1. Al6P5Sb in C2, neutral V_Al (site 3 of 3), pure-element reservoirs, 36-atom supercell: PBEsol E_f 4.7 eV
2. InMg5 in Cmmm, neutral In_Mg (site 3 of 3), In-rich limit, 36-atom supercell: GAM (remark: doubtful: it includes the strain energy of another functional's geometry) E_f -0.1 eV
3. ordered HfSe1.5Te0.5 in P3m1, neutral V_Hf (site 3 of 4), pure-element reservoirs, 36-atom supercell: rVV10 (remark: doubtful) E_f 4.0 eV
4. H6Li4Ru in R-3c, neutral V_Li (8-fold site), pure-element reservoirs, 44-atom supercell: HSE06 (remark: doubtful: the cell's symmetry or starting geometry may have kept it from a lower structure) E_f 3.3 eV
5. AsIn4N3 in P3m1, neutral V_N (site 2 of 3), pure-element reservoirs, 32-atom supercell: r²SCAN E_f 1.7 eV
6. Hf3Se2, neutral V_Hf (8-fold site) in a sheet, Hf-rich limit, 20-atom supercell: PBEsol E_f 2.1 eV
7. ordered Li2S0.5Se0.5 in P4/mmm, neutral Se_S, pure-element reservoirs, 48-atom supercell: rSCAN (remark: doubtful: it includes the strain energy of another functional's geometry) E_f 0.3 eV
8. BrHHfSe, neutral V_Se in a sheet, pure-element reservoirs, 36-atom supercell: WC (remark: doubtful: it includes the strain energy of another functional's geometry) E_f 3.2 eV
9. Ga4GeSe7 in Pc, neutral V_Se (site 6 of 7), pure-element reservoirs, 48-atom supercell: r2SCAN+SOC (remark: doubtful: it includes the strain energy of another functional's geometry) E_f 2.0 eV
10. InSn3Te4 in P4/mmm, neutral V_Te (next to 6 Sn), pure-element reservoirs, 32-atom supercell: MACE-MPA-0 (machine-learned potential) (remark: doubtful) E_f 1.6 eV
11. As2K3Na2Rb in P3m1, neutral V_Rb, pure-element reservoirs, 32-atom supercell: r²SCAN E_f 1.1 eV
12. Al3CaGe in P1, neutral Al_Ge, pure-element reservoirs, 25-atom supercell: MS-B86bl (remark: doubtful: it includes the strain energy of another functional's geometry) E_f 0.3 eV
13. MnPt5 in C2/m, neutral Mn_Pt (site 3 of 3), Mn-rich limit, 36-atom supercell: r²SCAN E_f -1.7 eV
14. Mo6CoPt in P4/mmm, neutral Co-on-Mo antisite (next to 2 Co, 8 Mo and 2 Pt), 32-atom cell, from the pure elements: r²SCAN E_f 0.0 eV
15. Bi5PtSr8 in I-4, neutral V_Sr (3-fold site), pure-element reservoirs, 28-atom supercell: r2SCAN+SOC (remark: doubtful: it includes the strain energy of another functional's geometry) E_f 3.0 eV
16. AgCu8In3 in Cm, neutral Cu vacancy (site 2 of 4), 36-atom cell, from the pure elements: HSE06 (remark: doubtful: it includes the strain energy of another functional's geometry) E_f 0.8 eV